Simulation summary

crystal  space group  functional  remark  result
PtAu3  Pmm2  HSE  -  computed band gap 0.0 eV
GeSi9  I-4  r²SCAN  -  lattice constant a 8.633 Å; lattice constant c 5.460 Å; density 2.656 g/cm³; mean distance to the nearest neighbour 2.359 Å
IrSiTe  P2_1/c  r²SCAN  -  lattice constant a 6.358 Å; lattice constant b 6.290 Å; lattice constant c 6.362 Å; density 9.905 g/cm³; mean distance to the nearest neighbour 2.464 Å; β of the conventional cell 113.5 °
TiPdPtTe3Se3  R3  rVV10  doubtful: the cell and its end members may not have kept one structure  energy of mixing from Ti2PdTe3Se3 and PdPt2Te3Se3 in the R3 structure 46.96 meV/atom